Simulation summary

RPBE//rev-vdW-DF2 predicts that the reaction (CH3)2NNH2* → CH3N(CH2)NH2* + H* on Ru(0001) precovered with 9.8 O per nm² (1.02 nm² cell) has a reaction barrier measured from the adsorbed reactant of 1.10 eV and a transition-state energy relative to that on the clean surface, both referenced to the gas phase of 0.43 eV. rev-vdW-DF2 gives the reaction Rh(MeCp)(chd)* → Rh(cyclo[CH2CHCHCHCHCH])(MeCp)* + H* on Rh(211) (chd: 1,3-cyclohexadiene) (remark: this method missed its lab check; an adsorbate's ring lies on the surface, and has nearly left its metal; DFT didn't follow the whole path) a reaction barrier measured from the adsorbed reactant of 0.10 eV.